compound; system; theory; remark; binding energy versus interstitial F 7.0 Å into amorphous InGaZnO₄, positive if bound, p-type limit with EF at the a-InGaZnO₄ VBM [eV]
N substituting for O together with added F near the amorphous SiO₂/amorphous InGaZnO₄ interface (structural model 2); 6.4 Å into the amorphous InGaZnO4 from interface 1; r²SCAN; "one site in one model; includes a wider rearrangement of the stack; an unsure charge correction; a nearby site is lower; a lower state of another sort isn't counted; not checked against measurements"; 0.25